compound	space group	method	magnetization M [μB per atom]
cubic Sr2AgSb	Fm-3m	r2SCAN+rVV10	0.00